compound & case & method & remark & charge-state transition level (+1/-1) under the CBM [eV] \\
\hline
substitutional N at the O site in low-density amorphous InGaZnO$_{4}$ (ρ = 5.53 g/cm³) & on the oxygen site formerly bound to zinc at 1.82 Å, gallium at 1.90 Å and indium at 2.21 and 2.49 Å & HSE06 hybrid DFT & a learned potential made the glass; not checked against measurements, and a related check on crystals missed; the RPA puts such levels lower in energy; one site in one model & 1.49 \\